DFT results

With PET-OMat-S (machine-learned potential), we obtain for Rh3Ni3Ag2Al8 [P4/mmm, #123] a frequency of the lowest Γ-point optical mode (negative values denote imaginary frequencies) of 82.37 1/cm.
Calculations on KAg2TlSe2 [P-3m1, #164] with GAM yield a frequency of the lowest Γ-point optical mode (negative values denote imaginary frequencies) of 23.02 1/cm.
Calculations on Mg2ZnHg3O6 [C2/m, #12] with MACE-MPA-0 (machine-learned potential) yield a frequency of the lowest Γ-point optical mode (negative values denote imaginary frequencies) of 76.88 1/cm.
Calculations on BaFeSb2O6 [R3, #146] with MACE-MPA-0 (machine-learned potential) yield a frequency of the lowest Γ-point optical mode (negative values denote imaginary frequencies) of 49.40 1/cm.
Calculations on MgIrLi2 [F-43m, #216] with DFT (PBEsol) yield a frequency of the lowest Γ-point optical mode (negative values denote imaginary frequencies) of 201.0 1/cm.
Calculations on BAl3P3As [P3m1] with DFT (PBEsol) yield a frequency of the lowest Γ-point optical mode (negative values denote imaginary frequencies) of 65.80 1/cm.
With r2SCAN meta-GGA, we obtain for URuSb2 [P4/nmm, #129] (remark: doubtful) a frequency of the lowest Γ-point optical mode (negative values denote imaginary frequencies) of 67.92 1/cm.
Calculations on Ag4CuIn3 [P2/m] with PET-OMat-S (machine-learned potential) yield a frequency of the lowest Γ-point optical mode (negative values denote imaginary frequencies) of -34.87 1/cm.
Calculations on HfMn2As2 [I4/mmm] with DFT (PBEsol) yield a frequency of the lowest Γ-point optical mode (negative values denote imaginary frequencies) of 72.61 1/cm.
With DFT (PBEsol), we obtain for CuInSiTe4 [I-4, #82] a frequency of the lowest Γ-point optical mode (negative values denote imaginary frequencies) of 51.12 1/cm.
Calculations on BaAuSn [Pnma, #62] with DFT (PBEsol) yield a frequency of the lowest Γ-point optical mode (negative values denote imaginary frequencies) of 46.51 1/cm.
Calculations on LiNCO [R3m, #160] with PET-MAD-S 1.6 (machine-learned potential) yield a frequency of the lowest Γ-point optical mode (negative values denote imaginary frequencies) of 48.67 1/cm.
Calculations on Ti2Cu4Ni2B [I4/mmm, #139] with DFT (PBEsol) yield a frequency of the lowest Γ-point optical mode (negative values denote imaginary frequencies) of -51.82 1/cm.
With PET-OMat-S (machine-learned potential), we obtain for Ba2Nb3O8 [C2/m, #12] a frequency of the lowest Γ-point optical mode (negative values denote imaginary frequencies) of -82.50 1/cm.
Calculations on HfZrAsP [P-6m2, #187] with PET-MAD-S 1.6 (machine-learned potential) yield a frequency of the lowest Γ-point optical mode (negative values denote imaginary frequencies) of 83.51 1/cm.
Calculations on Nb10Si6C [P-31m] with PET-OMat-S (machine-learned potential) yield a frequency of the lowest Γ-point optical mode (negative values denote imaginary frequencies) of 107.3 1/cm.
With DFT (PBEsol), we obtain for Na2YLaO4 [P2/m, #10] a frequency of the lowest Γ-point optical mode (negative values denote imaginary frequencies) of 61.46 1/cm, a ⟨ε_∞⟩ of 3.765 and a directionally averaged long-wavelength refractive index of 1.940.
With BEEF-vdW, we obtain for Ti2CoMg [F-43m] (remark: doubtful) a frequency of the lowest Γ-point optical mode (negative values denote imaginary frequencies) of 122.2 1/cm.
Calculations on Zr6In2N [P4/mmm, #123] with PET-OMat-S (machine-learned potential) yield a frequency of the lowest Γ-point optical mode (negative values denote imaginary frequencies) of 95.89 1/cm.
Calculations on Lu2TaNbN4O2 [Pm, #6] with DFT (PBEsol) yield a frequency of the lowest Γ-point optical mode (negative values denote imaginary frequencies) of 62.84 1/cm, a ⟨ε_∞⟩ of 7.803 and a directionally averaged long-wavelength refractive index of 2.793.
With vdW-DF-cx, we obtain for KLaSn2O6 [P4/mmm, #123] a frequency of the lowest Γ-point optical mode (negative values denote imaginary frequencies) of 55.89 1/cm.
With SevenNet-l3i5 (machine-learned potential), we obtain for Ir3PdCu2 [P4mm, #99] a frequency of the lowest Γ-point optical mode (negative values denote imaginary frequencies) of 53.15 1/cm.
Calculations on BaCa3Mg4Bi4H4 [I4mm] with PET-OMAD-S (machine-learned potential) yield a frequency of the lowest Γ-point optical mode (negative values denote imaginary frequencies) of 46.75 1/cm.
Calculations on Sr2CoO3H [Immm, #71] with SevenNet-l3i5 (machine-learned potential) yield a frequency of the lowest Γ-point optical mode (negative values denote imaginary frequencies) of -524.5 1/cm.
With r2SCAN meta-GGA, we obtain for TaRuCo2 [P4/mmm] (-1.2% uniaxial strain along [100]) a frequency of the lowest Γ-point optical mode (negative values denote imaginary frequencies) of 143.0 1/cm.
Calculations on Sn2Pb2SeTe3 [C2/m, #12] with PET-MAD-S 1.6 (machine-learned potential) yield a frequency of the lowest Γ-point optical mode (negative values denote imaginary frequencies) of -30.33 1/cm.
Calculations on Ag3SCl2 [Immm] with SevenNet-l3i5 (machine-learned potential) (remark: doubtful: it relaxed to a cell whose proportions differ from the given one's by over 8%) yield a frequency of the lowest Γ-point optical mode (negative values denote imaginary frequencies) of 35.98 1/cm.
Calculations on Rb2HgSnSe4 [I-42m] with DFT-LDA yield a frequency of the lowest Γ-point optical mode (negative values denote imaginary frequencies) of 39.64 1/cm.
Calculations on Ti4ZrSiN2 [P-6m2, #187] with DFT (PBEsol) yield a frequency of the lowest Γ-point optical mode (negative values denote imaginary frequencies) of -34.74 1/cm.
With Stillinger-Weber (force field), we obtain for Cd3Hg2SeTe4 [R3m, #160] a frequency of the lowest Γ-point optical mode (negative values denote imaginary frequencies) of 25.97 1/cm.
With MACE-MPA-0 (machine-learned potential), we obtain for SrAg3 [Pmmn, #59] a frequency of the lowest Γ-point optical mode (negative values denote imaginary frequencies) of 55.82 1/cm.
With DFT (PBEsol), we obtain for TiMnIrSn [F-43m, #216] a frequency of the lowest Γ-point optical mode (negative values denote imaginary frequencies) of 194.2 1/cm.